When unstrained Au (Fm-3m) is measured, the resistivity is 2.35 μΩ cm (DC) and the electron–phonon coupling constant is 0.13 (femtosecond pump-probe reflectivity). When unstrained Au (fcc, Fm-3m) is measured, the resistivity is 2.35 μΩ cm (293 K). fcc Au (-1.5% biaxial strain in the (111) plane) was studied in PBEsol, where its phonon resistivity ρ_ph perpendicular to c at T = 300 K equals 2.181 μΩ·cm, its phonon contribution to the c-axis resistivity at 300 K equals 2.469 μΩ·cm, its λ_e-ph equals 0.161 and its electron MFP at 300 K equals 38.14 nm. Within PBEsol, Cu1 Ge1 Si1 Ta1 (#129) (on the lattice of HfCuGeSi) is found to have a phonon resistivity ρ_ph perpendicular to c at T = 300 K of 43.56 μΩ·cm, a phonon contribution to the c-axis resistivity at 300 K of 111.5 μΩ·cm, a λ_e-ph of 0.233 and an electron MFP at 300 K of 8.070 nm. Al1 Mo1 Nb2 (#131) (on the lattice of V2MoAl) was studied in r2SCAN, where its phonon resistivity ρ_ph perpendicular to c at T = 300 K equals 61.33 μΩ·cm, its phonon contribution to the c-axis resistivity at 300 K equals 85.43 μΩ·cm, its λ_e-ph equals 1.178 and its electron MFP at 300 K equals 1.774 nm. Within r2SCAN, Co1 Ge1 W1 (#186) (remark: doubtful) is found to have a phonon resistivity ρ_ph perpendicular to c at T = 300 K of 184.2 μΩ·cm, a phonon contribution to the c-axis resistivity at 300 K of 92.21 μΩ·cm, a λ_e-ph of 1.232 and an electron MFP at 300 K of 1.050 nm. Ba1 Ga3 Pt1 (#107) was studied in r2SCAN, where its phonon resistivity ρ_ph perpendicular to c at T = 300 K equals 21.38 μΩ·cm, its phonon contribution to the c-axis resistivity at 300 K equals 37.70 μΩ·cm, its λ_e-ph equals 0.571 and its electron MFP at 300 K equals 6.239 nm. Ti3AgN (P63/mmc) was studied in r2SCAN, where its phonon resistivity ρ_ph perpendicular to c at T = 300 K equals 106.5 μΩ·cm, its phonon contribution to the c-axis resistivity at 300 K equals 63.22 μΩ·cm, its λ_e-ph equals 0.521 and its electron MFP at 300 K equals 2.693 nm. Within r2SCAN, Ta4 Ti3 W2 (#164) is found to have a phonon resistivity ρ_ph perpendicular to c at T = 300 K of 45.63 μΩ·cm, a phonon contribution to the c-axis resistivity at 300 K of 54.16 μΩ·cm, a λ_e-ph of 0.954 and an electron MFP at 300 K of 1.850 nm. Within r2SCAN, ZrPtIn5 (P4/mmm) is found to have a phonon resistivity ρ_ph perpendicular to c at T = 300 K of 43.84 μΩ·cm, a phonon contribution to the c-axis resistivity at 300 K of 88.81 μΩ·cm, a λ_e-ph of 1.069 and an electron MFP at 300 K of 3.173 nm. Al3 Cu1 Pd2 (#164) was studied in r2SCAN, where its phonon resistivity ρ_ph perpendicular to c at T = 300 K equals 6.380 μΩ·cm, its phonon contribution to the c-axis resistivity at 300 K equals 9.142 μΩ·cm, its λ_e-ph equals 0.284 and its electron MFP at 300 K equals 19.00 nm. Cu1 La1 Mg1 (#129) was studied in r2SCAN, where its phonon resistivity ρ_ph perpendicular to c at T = 300 K equals 47.36 μΩ·cm, its phonon contribution to the c-axis resistivity at 300 K equals 125.2 μΩ·cm, its λ_e-ph equals 0.773 and its electron MFP at 300 K equals 2.995 nm. C2 Ga1 Mo2 Ti1 (#194) (on the lattice of TiMo2AlC2) was studied in PBEsol, where its phonon resistivity ρ_ph perpendicular to c at T = 300 K equals 33.99 μΩ·cm, its phonon contribution to the c-axis resistivity at 300 K equals 102.8 μΩ·cm, its λ_e-ph equals 0.435 and its electron MFP at 300 K equals 4.127 nm. Ni1 P1 Zr1 (#194) was studied in r2SCAN, where its phonon resistivity ρ_ph perpendicular to c at T = 300 K equals 34.24 μΩ·cm, its phonon contribution to the c-axis resistivity at 300 K equals 28.65 μΩ·cm, its λ_e-ph equals 0.465 and its electron MFP at 300 K equals 4.734 nm. Within r2SCAN, Ca1 Mg2 Pd4 Y1 (#187) is found to have a phonon resistivity ρ_ph perpendicular to c at T = 300 K of 10.23 μΩ·cm, a phonon contribution to the c-axis resistivity at 300 K of 15.71 μΩ·cm, a λ_e-ph of 0.207 and an electron MFP at 300 K of 13.32 nm. In experiments on TiB2 (P6/mmm), the resistivity is 7 μΩ cm and the resistivity is 6.5 μΩ cm (single crystal, along c, 293 K). hexagonal TiB2 was studied in r2SCAN, where its phonon resistivity ρ_ph perpendicular to c at T = 300 K equals 6.297 μΩ·cm, its phonon contribution to the c-axis resistivity at 300 K equals 7.951 μΩ·cm, its λ_e-ph equals 0.119 and its electron MFP at 300 K equals 37.02 nm. Li1 Pt2 Ru1 (#123) was studied in r2SCAN, where its phonon resistivity ρ_ph perpendicular to c at T = 300 K equals 11.45 μΩ·cm, its phonon contribution to the c-axis resistivity at 300 K equals 35.87 μΩ·cm, its λ_e-ph equals 0.471 and its electron MFP at 300 K equals 5.345 nm. AgLaSn (I4/mmm) was studied in PBEsol, where its phonon resistivity ρ_ph perpendicular to c at T = 300 K equals 123.7 μΩ·cm, its phonon contribution to the c-axis resistivity at 300 K equals 88.62 μΩ·cm, its λ_e-ph equals 0.659 and its electron MFP at 300 K equals 1.900 nm. C2 Ge1 Mo4 Sn1 (#187) was studied in r2SCAN, where its phonon resistivity ρ_ph perpendicular to c at T = 300 K equals 39.42 μΩ·cm, its phonon contribution to the c-axis resistivity at 300 K equals 88.80 μΩ·cm, its λ_e-ph equals 0.888 and its electron MFP at 300 K equals 2.369 nm. Within r2SCAN, Au2In3Sb (P-4m2) is found to have a phonon resistivity ρ_ph perpendicular to c at T = 300 K of 23.21 μΩ·cm, a phonon contribution to the c-axis resistivity at 300 K of 28.80 μΩ·cm, a λ_e-ph of 0.706 and an electron MFP at 300 K of 6.335 nm. As2 C2 Ti3 Zr1 (#156) (on the lattice of Ti3TaC2As2) was studied in PBEsol, where its phonon resistivity ρ_ph perpendicular to c at T = 300 K equals 39.95 μΩ·cm, its phonon contribution to the c-axis resistivity at 300 K equals 27.32 μΩ·cm, its λ_e-ph equals 0.562 and its electron MFP at 300 K equals 3.982 nm. Ni1 Pt2 Si6 (#164) was studied in r2SCAN, where its phonon resistivity ρ_ph perpendicular to c at T = 300 K equals 19.93 μΩ·cm, its phonon contribution to the c-axis resistivity at 300 K equals 29.30 μΩ·cm, its λ_e-ph equals 0.418 and its electron MFP at 300 K equals 8.657 nm. Hf3TiC4 (I4/mmm) was studied in r2SCAN, where its phonon resistivity ρ_ph perpendicular to c at T = 300 K equals 18.60 μΩ·cm, its phonon contribution to the c-axis resistivity at 300 K equals 16.55 μΩ·cm, its λ_e-ph equals 0.234 and its electron MFP at 300 K equals 17.61 nm. Within r2SCAN, ScHfCu4 (P4/mmm) is found to have a phonon resistivity ρ_ph perpendicular to c at T = 300 K of 21.48 μΩ·cm, a phonon contribution to the c-axis resistivity at 300 K of 70.62 μΩ·cm, a λ_e-ph of 0.309 and an electron MFP at 300 K of 8.826 nm. N1 O1 Y2 (#166) (on the lattice of Sc2NO) was studied in PBEsol, where its phonon resistivity ρ_ph perpendicular to c at T = 300 K equals 6.146 μΩ·cm, its phonon contribution to the c-axis resistivity at 300 K equals 5.918 μΩ·cm, its λ_e-ph equals 0.306 and its electron MFP at 300 K equals 18.12 nm. Within r2SCAN, Pt1 Ru2 W1 (#123) is found to have a phonon resistivity ρ_ph perpendicular to c at T = 300 K of 10.40 μΩ·cm, a phonon contribution to the c-axis resistivity at 300 K of 12.19 μΩ·cm, a λ_e-ph of 0.322 and an electron MFP at 300 K of 12.19 nm.